Calculated properties

Formula	System	Functional	Remark	Bader partial charge on the reacting Al atom in the transition-state structure [e]	Bader partial charge on the reacting C atom in the transition-state structure [e]
amorphous Al2O3 with 7.2 OH per nm²	reaction acetone → acetone* (bound by its C and its O, with one of the surface's OH pulled off it and onto the C in the product's settled form), 1.11 nm² cell	r²SCAN+rVV10	one patch of a glass that a learned potential made; the slab has a lower form	2.60	0.98